Zr in P63/mmc, in tension along [2-1-10], other stresses relaxed by r2SCAN -> transverse strain perpendicular to the loading direction and to [0001] at 6.2% tensile strain -2.4 %, transverse strain perpendicular to the loading direction and to [0001] at 7.5% tensile strain -3.1 %
HfC in Fm-3m, in tension along [111], other stresses relaxed by r2SCAN -> transverse strain perpendicular to the loading direction and to [1$\bar{1}$0] at 1% tensile strain -0.2 %, transverse strain perpendicular to the loading direction and to [1$\bar{1}$0] at 2.5% tensile strain -0.5 %, transverse strain perpendicular to the loading direction and to [1$\bar{1}$0] at 5% tensile strain -0.9 %, transverse strain perpendicular to the loading direction and to [1$\bar{1}$0] at 7.5% tensile strain -1.2 %, transverse strain perpendicular to the loading direction and to [1$\bar{1}$0] at 10% tensile strain -1.5 %, transverse strain perpendicular to the loading direction and to [1$\bar{1}$0] at 12.5% tensile strain -1.8 %
ZrN in Fm$\bar{3}$m, cubic, compression ∥ [100], all other σ$_{ij}$ = 0 by r2SCAN (remark: past the first instability in r2SCAN) -> [010] lateral strain at a longitudinal compressive strain of 23.5% 9.8 %, [010] lateral strain at a longitudinal compressive strain of 24% 10.8 %, [010] lateral strain at a longitudinal compressive strain of 24.7% 12.0 %, [010] lateral strain at a longitudinal compressive strain of 25% 13.6 %
CoSi in P2$_1$3, cubic, B20 structure, relaxed tension in the [110] direction by r2SCAN -> transverse strain perpendicular to the loading direction and to [001] at 13.2% tensile strain -3.4 %, transverse strain perpendicular to the loading direction and to [001] at 15% tensile strain -4.4 %